Calculated properties

Within r2SCAN, Zn at the coincidence interface of Ru(0001) with Al-terminated α-Al2O3(0001) (most stable site, one solute atom per 0.76 nm², matched at 3:1 surface cells, rotated by 30°, Al2O3 strained by -1.6% and -1.6%) (remark: an idealized interface, with no sites tried inside the Al2O3) is found to have a minimum Zn-O distance from the solute of 2.38 angstrom, a minimum Zn-Al distance from the solute of 2.54 angstrom, a minimum Zn-Ru distance from the solute of 2.64 angstrom and a Voronoi volume of the Zn solute of 13.7 Å^3.